ZrTi2Ge [Cmcm, No. 63] by DFT (PBEsol) → B_0 130 GPa
LaPdCd [P-62m] by r2SCAN meta-GGA → B_0 76 GPa
Ti3TaGe2C2 [P3m1, No. 156] by r2SCAN meta-GGA → B_0 181 GPa
LiVO(PO4) [Pnma] by r2SCAN+U → B_0 110 GPa
Ta5Re3 [P4/mmm, No. 123] by r2SCAN meta-GGA → B_0 273 GPa
LiSi2N3 [Cmc21] by r2SCAN meta-GGA → B_0 169 GPa
SrGaGe [P63/mmc, No. 194] by r2SCAN meta-GGA → B_0 51 GPa
InTe [Fm-3m] by DFT (PBEsol) → B_0 49 GPa [measured: bulk modulus 69.7 GPa (6-coordinate)]